Within r2SCAN, MgZn3Te4 in No. 215 is found to have a bulk modulus of 46 GPa.
Within PBEsol, Ba2YMn3O7 in No. 47 is found to have a bulk modulus of 131 GPa.
Within r2SCAN, Li2Pd3Au7 in No. 69 is found to have a bulk modulus of 133 GPa.
Within r2SCAN, calcium-ferrite-type CaGa2O4 is found to have a bulk modulus of 190 GPa.
Mg2CoV2O8 in No. 64 was studied in r²SCAN+U, where its bulk modulus equals 124 GPa.
Within r2SCAN, Ca9Fe2N8 in No. 12 is found to have a bulk modulus of 57 GPa.
1T-TiSe2 was studied in r2SCAN, where its bulk modulus equals 27 GPa.
Within r²SCAN+U, NaV3O5(PO4)2 in No. 33 is found to have a bulk modulus of 34 GPa.
CaZr5O11 in No. 63 was studied in r2SCAN, where its bulk modulus equals 149 GPa.
LaSc4Cu5 in No. 123 was studied in r2SCAN, where its bulk modulus equals 86 GPa.
V5Ga2C3 in No. 166 was studied in r2SCAN, where its bulk modulus equals 204 GPa.
Experiment gives Os (hcp, P63/mmc) a bulk modulus of 418 GPa. Within r2SCAN, face-centered cubic Os is found to have a bulk modulus of 421 GPa.
CsLi2BS3 in No. 62 was studied in r2SCAN, where its bulk modulus equals 24 GPa.
Li6Fe2O7 in P-1 was studied in r²SCAN+U, where its bulk modulus equals 89 GPa.
InAlBi2 in I-42d was studied in r2SCAN, where its bulk modulus equals 40 GPa.
In4As3P in No. 215 was studied in r²SCAN+rVV10, where its bulk modulus equals 63 GPa.
Ca(VO)2(PO4)2 in No. 43 was studied in r²SCAN+U, where its bulk modulus equals 124 GPa.
Within r2SCAN, Ca2Pd4In3 in No. 12 is found to have a bulk modulus of 56 GPa.
Within r2SCAN, HgBeSe2 in No. 122 is found to have a bulk modulus of 63 GPa.
Within r2SCAN, AlTa2O6 in No. 136 is found to have a bulk modulus of 259 GPa.
Within r²SCAN+rVV10, AgTe2 in No. 205 is found to have a bulk modulus of 50 GPa.
Within r2SCAN, La2Pd21P6 in No. 225 is found to have a bulk modulus of 164 GPa.
SrMnF6 in No. 148 was studied in r²SCAN+U, where its bulk modulus equals 17 GPa.
Sc3Bi2Se in Fddd was studied in r2SCAN, where its bulk modulus equals 69 GPa.
Within r²SCAN+rVV10, NaAc3Se4 in No. 221 is found to have a bulk modulus of 62 GPa.
MnTaO4 in No. 2 was studied in r2SCAN, where its bulk modulus equals 177 GPa.
Within PBEsol, ScTiN2 in No. 166 is found to have a bulk modulus of 257 GPa.
Within r²SCAN+U, Ba4CeMn3O12 in R-3m is found to have a bulk modulus of 124 GPa.
Within r2SCAN, MnNi3Ga in C2/c is found to have a bulk modulus of 174 GPa.
SrCu3Ti4O12 in Im-3 was studied in r²SCAN+U, where its bulk modulus equals 224 GPa.
Within r2SCAN, 9R-BaGeO3 in R-3m is found to have a bulk modulus of 128 GPa.
Hf4NbN4 in No. 87 was studied in r2SCAN, where its bulk modulus equals 254 GPa.